DFT results

- HfTiNi$_2$ (space group #11): r2SCAN meta-GGA average DOS within approximately ±0.2 eV of the Fermi level 0.609 states/eV per atom
- (010) PtSbSe surface (space group #31), 15.5 Å thick layer: HSE06 hybrid DFT average DOS within approximately ±0.2 eV of the Fermi level 0.377 states/eV per atom
- LaYCu2Si2 (space group P-3m1), (11-20) surface, 8.3 Å film: r2SCAN meta-GGA (remark: doubtful: the cells may differ in a second way, such as a distortion that only some of them made, so their differences needn't come from the stated change) average DOS within approximately ±0.2 eV of the Fermi level 0.340 states/eV per atom
- Mg4PtCu (space group I422), (100) surface, 6.4 Å film: HSE12s (remark: doubtful) average DOS within approximately ±0.2 eV of the Fermi level 0.339 states/eV per atom
- Mo5Al3 (space group I4/mcm), (001) surface, 8.8 Å film: HSE06 hybrid DFT average DOS within approximately ±0.2 eV of the Fermi level 0.441 states/eV per atom
- Pt2Ni (space group I41/amd), (001) surface, 5.7 Å film: r2SCAN meta-GGA average DOS within approximately ±0.2 eV of the Fermi level 1.090 states/eV per atom, spin polarisation near the Fermi level -59.32 %, largest atomic spin magnetic moment 1.069 μ_B
- (110) MgScNiCu surface (space group #216), 6.6 Å thick layer: BLYP average DOS within approximately ±0.2 eV of the Fermi level 0.759 states/eV per atom
- Hf3Al2, (100) film, about 11 Å thick, with In for the outermost Al: DFT (PBEsol) average DOS within approximately ±0.2 eV of the Fermi level 1.106 states/eV per atom
- FeAuZn (space group #129): r2SCAN+rVV10 average DOS within approximately ±0.2 eV of the Fermi level 0.451 states/eV per atom, spin polarisation near the Fermi level -37.65 %, largest atomic spin magnetic moment 2.834 μ_B
- (100) TiW$_2$ surface (space group #139), 11.0 Å thick layer: rev-vdW-DF2 average DOS within approximately ±0.2 eV of the Fermi level 1.021 states/eV per atom
- (11-20) LaAu$_2$ZnAl$_2$ surface (space group #164), 6.6 Å thick layer: r2SCAN+SOC average DOS within approximately ±0.2 eV of the Fermi level 0.576 states/eV per atom
- (001) V$_3$Cu$_2$ surface (space group #139), 6.9 Å thick layer: HSE06 hybrid DFT average DOS within approximately ±0.2 eV of the Fermi level 0.893 states/eV per atom
- (110) TaNiGa surface (space group #107), 12.1 Å thick layer: DFT (PBEsol) average DOS within approximately ±0.2 eV of the Fermi level 0.621 states/eV per atom
- (010) TiV$_2$WN$_2$ surface (space group #44), 8.4 Å thick layer: v2-sregTM average DOS within approximately ±0.2 eV of the Fermi level 0.851 states/eV per atom
- CuZrP$_2$ (space group #129): DFT (PBEsol) average DOS within approximately ±0.2 eV of the Fermi level 0.331 states/eV per atom, G$_{VRH}$ 72.21 GPa, Young's modulus (Voigt–Reuss–Hill average) 186.8 GPa, single-crystal elastic constant C11 248.9 GPa, single-crystal elastic constant C12 107.0 GPa, single-crystal elastic constant C13 104.3 GPa
- (0001) Cu$_3$In$_2$ surface (space group #164), 5.4 Å thick layer: r2SCAN meta-GGA (remark: doubtful) average DOS within approximately ±0.2 eV of the Fermi level 0.412 states/eV per atom